Simulation summary

According to TM, ordered SrS$_{0.8}$Se$_{0.2}$ (C2/m) (remark: doubtful: it includes the strain energy of another functional's geometry) has a formation energy of -2.3 eV/atom. At the PET-OMAD-S (machine-learned potential) level, ordered Cd$_{0.25}$Hg$_{0.25}$Mg$_{0.5}$S$_{0.25}$Se$_{0.75}$ (Cm) shows a formation energy of -0.8 eV/atom. According to BEEF-vdW, SrAgAuSnS$_4$ (C2) has a formation energy of -0.8 eV/atom. According to r²SCAN+D3(BJ)-ATM, a sheet of NbMo$_2$Se$_6$ (Cm) (number of layers: 1) has a formation energy of -0.8 eV/atom. At the PBEsol level, Pt$_3$Ag$_5$ (P4/mmm) shows a formation energy of 0.0 eV/atom. According to r2SCAN, ordered Hf$_{0.25}$Ti$_{0.75}$As$_{0.5}$P$_{0.5}$ (P3m1) has a formation energy of -1.3 eV/atom. At the r²SCAN+SOC level, SrSc$_4$Zn$_5$ (P4/mmm) (remark: doubtful: it includes the strain energy of another functional's geometry) shows a formation energy of -0.3 eV/atom. At the r2SCAN level, ordered Mo$_{0.5}$W$_{0.5}$Ni$_4$ (P2/m) shows a formation energy of 0.2 eV/atom. According to LDA, ZrInSn (Cmcm) (remark: doubtful: it includes the strain energy of another functional's geometry) has a formation energy of -0.4 eV/atom. According to PBEsol, In$_5$NP$_2$Sb$_2$ (R3m) has a formation energy of 0.1 eV/atom. At the mBEEF level, In$_2$MnTi$_2$S$_6$ (C2/m) (remark: doubtful: it includes the strain energy of another functional's geometry) shows a formation energy of -1.0 eV/atom. According to HSE06, Y3ScIn2N6 (Pmmm) (remark: doubtful: it includes the strain energy of another functional's geometry) has a formation energy of -1.2 eV/atom.